Sc4AuC2Bi (space group P-6m2) | DFT (r2SCAN) | wavelength (dip in reflectance): 720 nm | reflectance (dip in reflectance): 34 %
Sr2PdSi3 (space group P6/mmm) | DFT (r2SCAN) | wavelength (dip in reflectance): 660 nm | reflectance (dip in reflectance): 34 %
CaZn6Ga2 (space group P4/mmm) | DFT (r2SCAN) | wavelength (dip in reflectance): 740 nm | reflectance (dip in reflectance): 64 %
Pd2AgZn2 (space group P4/mbm) | DFT (r2SCAN) | wavelength (dip in reflectance): 520 nm | reflectance (dip in reflectance): 50 %
Ge2SbS3 (space group P21/m) | r2SCAN+rVV10 | wavelength (dip in reflectance): 630 nm | reflectance (dip in reflectance): 31 %
WFeNi2 (space group I4/mmm) | DFT (r2SCAN) | wavelength (dip in reflectance): 700 nm | reflectance (dip in reflectance): 55 %
CrHfN2 (space group I41/amd) | DFT (r2SCAN) | wavelength (dip in reflectance): 510 nm | reflectance (dip in reflectance): 18 %
Zr6Rh5Au (space group Immm) | DFT (r2SCAN) | wavelength (dip in reflectance): 490 nm | reflectance (dip in reflectance): 33 %
SrNi4Ga8 (space group I4/mmm) | DFT (r2SCAN) | wavelength (dip in reflectance): 570 nm | reflectance (dip in reflectance): 49 %
CeAm2O6 (space group P-3m1) | DFT (r2SCAN) | wavelength (dip in reflectance): 630 nm | reflectance (dip in reflectance): 9 %
TaNi4Ir (space group F-43m) | DFT (r2SCAN) | wavelength (dip in reflectance): 420 nm | reflectance (dip in reflectance): 56 %
Ba3CaAu (space group Pm-3m) | DFT (r2SCAN) | wavelength (dip in reflectance): 420 nm | reflectance (dip in reflectance): 42 %